compound	space group	functional	result
C6H4Cu2N2S2	Ama2, #40	r2SCAN+rVV10	n(H 1s) per atom summed over filled states 0.6; VBM-referenced center of mass of the occupied H 1s partial DOS -7.22 eV; n(S 3p) per atom summed over filled states 4.4; VBM-referenced center of mass of the occupied S 3p partial DOS -4.53 eV
InGe2TaO8	I-4m2, #119	DFT (r2SCAN)	n(Ge 4p) per atom summed over filled states 0.9; VBM-referenced center of mass of the occupied Ge 4p partial DOS -3.86 eV; n(Ta 5d) per atom summed over filled states 2.3; VBM-referenced center of mass of the occupied Ta 5d partial DOS -3.63 eV; n(O 2p) per atom summed over filled states 5.0; VBM-referenced center of mass of the occupied O 2p partial DOS -2.28 eV
Sn2GaMg4	P1, #1	DFT (r2SCAN)	n(Sn 5p) per atom summed over filled states 3.6; Sn 5p-band center vs. EF (occupied states) -2.61 eV
Cu2Au2Se7	P-1	r2SCAN+rVV10	n(Cu 3d) per atom summed over filled states 9.7; VBM-referenced center of mass of the occupied Cu 3d partial DOS -1.97 eV; n(Au 5d) per atom summed over filled states 9.3; VBM-referenced center of mass of the occupied Au 5d partial DOS -4.81 eV; n(Se 4p) per atom summed over filled states 4.4; VBM-referenced center of mass of the occupied Se 4p partial DOS -3.38 eV
Sc4Pd7Ga6	Im-3m	DFT (r2SCAN)	n(Sc 3d) per atom summed over filled states 1.7; Sc 3d-band center vs. EF (occupied states) -2.22 eV; n(Pd 4d) per atom summed over filled states 9.2; Pd 4d-band center vs. EF (occupied states) -3.65 eV; n(Ga 4s) per atom summed over filled states 1.2; Ga 4s-band center vs. EF (occupied states) -6.65 eV
Mo3MnK4O12	P-1, #2	r2SCAN+U	n(O 2p) per atom summed over filled states 4.9; VBM-referenced center of mass of the occupied O 2p partial DOS -3.21 eV
AgCoLa2	Amm2, #38	DFT (r2SCAN)	n(Ag 4d) per atom summed over filled states 9.7; Ag 4d-band center vs. EF (occupied states) -5.46 eV
ThSiS	I4/mmm, #139	DFT (r2SCAN)	n(Th 6d) per atom summed over filled states 2.6; n(Th 5f) per atom summed over filled states 0.6; Th 5f-band center vs. EF (occupied states) -2.45 eV; n(Si 3p) per atom summed over filled states 2.7; Si 3p-band center vs. EF (occupied states) -2.47 eV; n(S 3p) per atom summed over filled states 4.5
K2BiMoO8P	Ibca, #73	DFT (r2SCAN)	n(Mo 4d) per atom summed over filled states 3.5; VBM-referenced center of mass of the occupied Mo 4d partial DOS -3.73 eV; n(P 3p) per atom summed over filled states 1.0; VBM-referenced center of mass of the occupied P 3p partial DOS -4.78 eV; n(O 2p) per atom summed over filled states 4.9; VBM-referenced center of mass of the occupied O 2p partial DOS -2.29 eV
ThHg2Cs2I6	C2/m, #12	r2SCAN+rVV10	n(Cs 5p) per atom summed over filled states 6.0; VBM-referenced center of mass of the occupied Cs 5p partial DOS -8.15 eV; n(Hg 5d) per atom summed over filled states 10; VBM-referenced center of mass of the occupied Hg 5d partial DOS -4.87 eV; n(Th 6d) per atom summed over filled states 2.3; n(Th 5f) per atom summed over filled states 0.6
LaCeTi2O6	Pmn21	r2SCAN+U	n(Ce 4f) per atom summed over filled states 1.2; VBM-referenced center of mass of the occupied Ce 4f partial DOS -0.77 eV; n(Ti 3d) per atom summed over filled states 2.1; VBM-referenced center of mass of the occupied Ti 3d partial DOS -3.82 eV; n(O 2p) per atom summed over filled states 4.9; VBM-referenced center of mass of the occupied O 2p partial DOS -5.02 eV
CuAgZnAl	P4mm	DFT (r2SCAN)	n(Al 3p) per atom summed over filled states 2.8; Al 3p-band center vs. EF (occupied states) -4.43 eV
ZnRh5Zr2B2	P4/mbm, #127	DFT (r2SCAN)	n(B 2p) per atom summed over filled states 2.5; B 2p-band center vs. EF (occupied states) -4.64 eV
Cs2LiLa(BO3)2	Pbcm	DFT (r2SCAN)	n(Cs 5p) per atom summed over filled states 5.9; VBM-referenced center of mass of the occupied Cs 5p partial DOS -7.01 eV; n(La 5d) per atom summed over filled states 1.1; VBM-referenced center of mass of the occupied La 5d partial DOS -2.45 eV; n(La 4f) per atom summed over filled states 0.2; VBM-referenced center of mass of the occupied La 4f partial DOS -1.59 eV
Pd4CoTi5	Pmm2, #25	DFT (r2SCAN)	n(Ti 3d) per atom summed over filled states 2.8; Ti 3d-band center vs. EF (occupied states) -1.86 eV; n(Co 3d) per atom summed over filled states 7.8; Co 3d-band center vs. EF (occupied states) -2.19 eV; n(Pd 4d) per atom summed over filled states 9.2; Pd 4d-band center vs. EF (occupied states) -3.98 eV
BaSbTeO6	P312, #149	DFT (r2SCAN)	n(Ba 5p) per atom summed over filled states 5.9; Ba 5p-band center vs. EF (occupied states) -12.74 eV; n(Sb 5s) per atom summed over filled states 0.7; Sb 5s-band center vs. EF (occupied states) -10.13 eV; n(Sb 5p) per atom summed over filled states 1.0; Sb 5p-band center vs. EF (occupied states) -6.85 eV